Relaxed structures from a DFT study of AlCpI2 adsorbed on Al/Cu-terminated θ-CuAl2(101)

They can include metastable forms and reference structures, such as a clean host or a free molecule. Learned potentials proposed many of the starting structures, and made any amorphous part.

A slab (Al49C5Cu24H5I2), relaxed in rev-vdW-DF2 with the first 30 atoms held:
85
Lattice="12.0884 0 0 -3.0221 11.6434 0 0 0 25" pbc="T T F"
Al 3.979 2.763 6
Al 10.023 2.763 6
Al 0.957 6.644 6
Al 7.001 6.644 6
Al -2.065 10.525 6
Al 3.979 10.525 6
Cu 0 1.254 6.348
Cu 6.044 1.254 6.348
Cu 3.022 5.135 6.348
Cu 9.066 5.135 6.348
Cu 0 9.016 6.348
Cu 6.044 9.016 6.348
Al 0.957 3.626 6.696
Al 7.001 3.626 6.696
Al 3.979 7.507 6.696
Al 10.023 7.507 6.696
Al 0.957 11.388 6.696
Al 7.001 11.388 6.696
Al 2.065 1.235 7.896
Al 8.11 1.235 7.896
Al -0.957 5.116 7.896
Al 5.088 5.116 7.896
Al 2.065 8.997 7.896
Al 8.11 8.997 7.896
Cu 3.022 3.607 8.244
Cu 9.066 3.607 8.244
Cu 0 7.488 8.244
Cu 6.044 7.488 8.244
Cu 3.022 11.369 8.244
Cu 9.066 11.369 8.244
Al 5.064 2.081 8.577
Al 11.108 2.077 8.589
Al 2.042 5.957 8.587
Al 8.068 5.953 8.592
Al -0.974 9.84 8.602
Al 5.079 9.862 8.578
Al 7.025 3.546 9.707
Al 10.013 7.447 9.731
Al 3.964 7.488 9.721
Al 0.964 11.348 9.727
Al 0.964 3.56 9.751
Al 7.021 11.332 9.764
Cu 3 2.042 10.141
Cu 9.057 2.034 10.149
Cu 3.007 9.829 10.142
Cu 9.06 9.807 10.143
Cu -0.029 5.932 10.154
Cu 6.013 5.952 10.203
Al 0.952 0.497 10.502
Al 7.018 0.491 10.511
Al 3.997 4.357 10.517
Al 10.043 4.367 10.519
Al 0.946 8.286 10.489
Al 7.02 8.265 10.507
Al 5.04 1.968 11.633
Al 2.02 5.876 11.577
Al 8.137 5.887 11.601
Al 5.059 9.757 11.63
Al 11.08 1.994 11.669
Al -0.989 9.764 11.68
Cu 6.118 4.25 11.936
Cu 3.024 0.422 12.008
Cu 9.098 0.41 12.042
Cu 0.022 4.309 12.017
Cu 3.023 8.214 11.981
Cu 9.1 8.191 12.021
Al 1.645 2.506 12.34
Al 4.662 6.468 12.332
Al 7.73 10.279 12.347
Al 1.735 10.376 12.338
Al 7.719 2.476 12.357
Al -1.232 6.528 12.37
H 6.947 7.285 14.233
H 5.588 4.917 14.268
Al 2.583 8.337 14.269
C 5.174 5.899 14.517
C 5.944 7.125 14.631
I 0.243 7.361 15.036
C 3.958 6.084 15.207
I 2.59 10.889 15.152
C 5.194 8.044 15.337
H 3.182 5.334 15.355
H 5.483 9.066 15.574
C 3.925 7.432 15.683
H 3.303 7.751 16.526

A slab (Al49C5Cu24H5I2), relaxed in rev-vdW-DF2 with the first 30 atoms held:
85
Lattice="12.0884 0 0 -3.0221 11.6434 0 0 0 25" pbc="T T F"
Al 3.979 2.763 6
Al 10.023 2.763 6
Al 0.957 6.644 6
Al 7.001 6.644 6
Al -2.065 10.525 6
Al 3.979 10.525 6
Cu 0 1.254 6.348
Cu 6.044 1.254 6.348
Cu 3.022 5.135 6.348
Cu 9.066 5.135 6.348
Cu 0 9.016 6.348
Cu 6.044 9.016 6.348
Al 0.957 3.626 6.696
Al 7.001 3.626 6.696
Al 3.979 7.507 6.696
Al 10.023 7.507 6.696
Al 0.957 11.388 6.696
Al 7.001 11.388 6.696
Al 2.065 1.235 7.896
Al 8.11 1.235 7.896
Al -0.957 5.116 7.896
Al 5.088 5.116 7.896
Al 2.065 8.997 7.896
Al 8.11 8.997 7.896
Cu 3.022 3.607 8.244
Cu 9.066 3.607 8.244
Cu 0 7.488 8.244
Cu 6.044 7.488 8.244
Cu 3.022 11.369 8.244
Cu 9.066 11.369 8.244
Al 5.056 2.063 8.601
Al 11.1 2.076 8.577
Al 2.05 5.984 8.579
Al 8.105 5.971 8.606
Al -0.98 9.84 8.574
Al 5.063 9.838 8.583
Al 0.931 3.618 9.702
Al 6.976 3.589 9.702
Al 0.977 11.305 9.728
Al 7.016 11.307 9.731
Al 4 7.45 9.758
Al 10.049 7.465 9.762
Cu 6.036 5.933 10.145
Cu 3.018 9.802 10.145
Cu 9.049 9.79 10.146
Cu 3.005 2.058 10.18
Cu 9.021 2.054 10.161
Cu -0.024 5.949 10.152
Al 0.995 0.447 10.495
Al 6.999 0.498 10.537
Al 3.995 4.391 10.505
Al 9.996 4.416 10.471
Al 0.975 8.255 10.514
Al 7.013 8.251 10.502
Al 11.107 1.992 11.487
Al 2.023 5.873 11.642
Al -0.993 9.74 11.632
Al 5.093 2.023 11.661
Al 8.047 5.872 11.714
Al 5.043 9.743 11.663
Cu 3.09 0.398 11.98
Cu 9.11 0.4 11.978
Cu -0.008 4.337 11.981
Cu 6.05 4.324 12.025
Cu 3.053 8.18 12.03
Cu 9.096 8.163 12.025
Al 1.629 2.543 12.26
Al 7.829 2.706 12.298
Al 1.686 10.263 12.343
Al -1.351 6.378 12.434
Al 4.692 6.399 12.355
Al 7.697 10.233 12.354
Al -0.487 3.985 14.234
H 1.585 7.589 14.494
H -1.047 8.179 14.577
I 9.285 2.667 14.837
I 1.341 1.916 14.934
C 0.807 6.955 14.918
C -0.595 7.245 14.908
C 1.003 5.732 15.539
C -1.273 6.198 15.544
H 1.956 5.237 15.711
H 9.745 6.138 15.736
C -0.298 5.202 15.918
H -0.453 4.479 16.724

A slab (Al49C5Cu24H5I2), relaxed in rev-vdW-DF2 with the first 30 atoms held:
85
Lattice="12.0884 0 0 -3.0221 11.6434 0 0 0 25" pbc="T T F"
Al 3.979 2.763 6
Al 10.023 2.763 6
Al 0.957 6.644 6
Al 7.001 6.644 6
Al -2.065 10.525 6
Al 3.979 10.525 6
Cu 0 1.254 6.348
Cu 6.044 1.254 6.348
Cu 3.022 5.135 6.348
Cu 9.066 5.135 6.348
Cu 0 9.016 6.348
Cu 6.044 9.016 6.348
Al 0.957 3.626 6.696
Al 7.001 3.626 6.696
Al 3.979 7.507 6.696
Al 10.023 7.507 6.696
Al 0.957 11.388 6.696
Al 7.001 11.388 6.696
Al 2.065 1.235 7.896
Al 8.11 1.235 7.896
Al -0.957 5.116 7.896
Al 5.088 5.116 7.896
Al 2.065 8.997 7.896
Al 8.11 8.997 7.896
Cu 3.022 3.607 8.244
Cu 9.066 3.607 8.244
Cu 0 7.488 8.244
Cu 6.044 7.488 8.244
Cu 3.022 11.369 8.244
Cu 9.066 11.369 8.244
Al 5.057 2.063 8.601
Al 11.101 2.076 8.577
Al 2.05 5.983 8.579
Al 8.105 5.971 8.606
Al -0.979 9.84 8.574
Al 5.062 9.838 8.582
Al 0.932 3.617 9.704
Al 6.976 3.59 9.702
Al 0.977 11.305 9.728
Al 7.016 11.307 9.73
Al 4 7.45 9.758
Al 10.049 7.465 9.762
Cu 6.036 5.933 10.145
Cu 3.018 9.802 10.145
Cu 9.049 9.791 10.146
Cu 3.005 2.058 10.18
Cu 9.021 2.054 10.16
Cu -0.024 5.948 10.152
Al 0.995 0.448 10.495
Al 6.999 0.498 10.537
Al 3.995 4.391 10.505
Al 9.997 4.416 10.472
Al 0.976 8.255 10.514
Al 7.013 8.251 10.502
Al 11.106 1.992 11.487
Al 2.023 5.873 11.643
Al -0.993 9.741 11.63
Al 5.093 2.023 11.662
Al 8.048 5.872 11.713
Al 5.043 9.743 11.663
Cu 3.09 0.399 11.98
Cu 9.11 0.4 11.977
Cu -0.007 4.336 11.982
Cu 6.049 4.324 12.024
Cu 3.053 8.18 12.03
Cu 9.096 8.163 12.026
Al 1.628 2.538 12.264
Al 7.828 2.706 12.297
Al 1.685 10.263 12.343
Al -1.348 6.379 12.434
Al 4.692 6.4 12.355
Al 7.698 10.234 12.353
Al -0.491 3.985 14.236
H 1.639 7.554 14.516
H -0.98 8.2 14.55
I 9.269 2.683 14.835
I 1.316 1.911 14.942
C 0.841 6.938 14.928
C -0.554 7.257 14.893
C -1.266 6.226 15.521
C 0.999 5.714 15.556
H 1.939 5.199 15.748
H 9.748 6.191 15.694
C -0.319 5.211 15.914
H -0.503 4.497 16.722

A slab (Al49C5Cu24H5I2), relaxed in rev-vdW-DF2 with the first 30 atoms held:
85
Lattice="12.0884 0 0 -3.0221 11.6434 0 0 0 25" pbc="T T F"
Al 3.979 2.763 6
Al 10.023 2.763 6
Al 0.957 6.644 6
Al 7.001 6.644 6
Al -2.065 10.525 6
Al 3.979 10.525 6
Cu 0 1.254 6.348
Cu 6.044 1.254 6.348
Cu 3.022 5.135 6.348
Cu 9.066 5.135 6.348
Cu 0 9.016 6.348
Cu 6.044 9.016 6.348
Al 0.957 3.626 6.696
Al 7.001 3.626 6.696
Al 3.979 7.507 6.696
Al 10.023 7.507 6.696
Al 0.957 11.388 6.696
Al 7.001 11.388 6.696
Al 2.065 1.235 7.896
Al 8.11 1.235 7.896
Al -0.957 5.116 7.896
Al 5.088 5.116 7.896
Al 2.065 8.997 7.896
Al 8.11 8.997 7.896
Cu 3.022 3.607 8.244
Cu 9.066 3.607 8.244
Cu 0 7.488 8.244
Cu 6.044 7.488 8.244
Cu 3.022 11.369 8.244
Cu 9.066 11.369 8.244
Al 5.074 2.07 8.611
Al 11.112 2.093 8.587
Al 2.053 5.962 8.597
Al 8.097 5.974 8.564
Al -0.987 9.838 8.612
Al 5.059 9.84 8.582
Al 0.971 3.564 9.748
Al 6.987 11.352 9.692
Al 6.993 3.598 9.75
Al 10.026 7.444 9.772
Al 3.99 7.465 9.761
Al 0.973 11.321 9.769
Cu -0.007 5.918 10.129
Cu 6.005 5.946 10.127
Cu 3.001 9.799 10.148
Cu 3.015 2.044 10.155
Cu 9.043 2.065 10.171
Cu 9.037 9.783 10.193
Al 0.986 0.469 10.502
Al 6.978 0.507 10.518
Al 3.994 4.379 10.506
Al 10.093 4.352 10.479
Al 0.959 8.252 10.512
Al 6.979 8.275 10.498
Al 8.113 5.859 11.464
Al 11.1 1.958 11.64
Al 1.997 5.875 11.639
Al 5.074 2.03 11.666
Al -0.992 9.751 11.68
Al 5.029 9.76 11.669
Cu 3.07 0.425 12.042
Cu 9.033 0.441 11.993
Cu 0.037 4.28 12.031
Cu 6.084 4.367 12.036
Cu 3.045 8.179 12.04
Cu 9.049 8.169 12.131
Al 1.656 2.487 12.33
Al -1.298 6.393 12.319
Al 7.712 10.41 12.265
Al 7.811 2.654 12.366
Al 4.592 6.325 12.423
Al 1.683 10.273 12.363
Al 6.642 5.16 14.22
I 7.701 7.717 14.541
H 2.465 5.425 14.728
I 8.867 3.578 14.834
H 3.286 2.864 14.863
C 3.434 5.089 15.098
C 3.861 3.733 15.185
C 4.448 5.913 15.586
C 5.134 3.698 15.733
H 4.413 6.995 15.695
H 5.724 2.81 15.955
C 5.564 5.069 15.974
H 6.288 5.349 16.744

A slab (Al49C5Cu24H5I2), relaxed in rev-vdW-DF2 with the first 30 atoms held:
85
Lattice="12.0884 0 0 -3.0221 11.6434 0 0 0 25" pbc="T T F"
Al 3.979 2.763 6
Al 10.023 2.763 6
Al 0.957 6.644 6
Al 7.001 6.644 6
Al -2.065 10.525 6
Al 3.979 10.525 6
Cu 0 1.254 6.348
Cu 6.044 1.254 6.348
Cu 3.022 5.135 6.348
Cu 9.066 5.135 6.348
Cu 0 9.016 6.348
Cu 6.044 9.016 6.348
Al 0.957 3.626 6.696
Al 7.001 3.626 6.696
Al 3.979 7.507 6.696
Al 10.023 7.507 6.696
Al 0.957 11.388 6.696
Al 7.001 11.388 6.696
Al 2.065 1.235 7.896
Al 8.11 1.235 7.896
Al -0.957 5.116 7.896
Al 5.088 5.116 7.896
Al 2.065 8.997 7.896
Al 8.11 8.997 7.896
Cu 3.022 3.607 8.244
Cu 9.066 3.607 8.244
Cu 0 7.488 8.244
Cu 6.044 7.488 8.244
Cu 3.022 11.369 8.244
Cu 9.066 11.369 8.244
Al 5.082 2.107 8.573
Al 11.108 2.076 8.581
Al 2.032 5.962 8.583
Al 8.093 5.966 8.591
Al 5.044 9.834 8.595
Al -0.975 9.852 8.563
Al 0.973 3.562 9.726
Al 3.993 7.434 9.74
Al 10.031 7.465 9.746
Al 7.003 11.315 9.748
Al 0.954 11.367 9.685
Al 7.018 3.557 9.76
Cu 9.055 2.024 10.148
Cu 3.018 2.05 10.128
Cu 9.037 9.808 10.148
Cu -0.039 5.941 10.2
Cu 6.023 5.928 10.154
Cu 3.006 9.811 10.204
Al 0.956 0.521 10.487
Al 7.025 0.48 10.505
Al 10.025 4.333 10.496
Al 4.01 4.355 10.494
Al 0.987 8.249 10.47
Al 7.029 8.267 10.529
Al -0.97 9.82 11.496
Al 2.037 5.837 11.619
Al 8.042 5.885 11.591
Al 5.036 1.963 11.67
Al 11.087 1.973 11.658
Al 5.088 9.749 11.667
Cu 9.113 0.4 12.043
Cu 3.035 0.455 11.994
Cu 0.042 4.263 11.979
Cu 6.072 4.279 12.028
Cu 3.067 8.152 12.017
Cu 9.188 8.206 12.048
Al 1.686 2.525 12.345
Al 7.678 2.456 12.338
Al 1.61 10.319 12.303
Al -1.5 6.209 12.402
Al 4.673 6.34 12.356
Al 7.79 10.31 12.413
Al -1.711 8.656 14.119
H 9.725 4.198 14.214
C 9.633 5.199 14.641
I 1.103 8.782 14.626
H 7.412 5.477 14.757
C 8.409 5.856 14.974
H -0.33 5.73 15.059
C -1.383 6.006 15.056
I -2.485 10.944 15.142
C 8.71 7.052 15.603
C 10.151 7.211 15.644
H 7.994 7.779 15.985
H -1.422 7.758 16.439
